Simulation summary

[LAK on r2SCAN geometries] InGaZnO4 in the amorphous phase, O atom (bonded to 1 In, 1 Ga and 1 Zn; 2.70 Å from the defect) at an O vacancy holding one H (charge +1; as H on metal; the missing O was bonded to 2 Ga and 1 Zn; nearest metals Zn at 2.2 Å, Ga at 2.2 Å, Ga at 2.4 Å, Zn at 2.8 Å and Ga at 3.2 Å) (remark: such values missed their lab check; a learned potential made the glass): ¹⁷O NMR quadrupolar coupling parameter C_Q = 4.14 MHz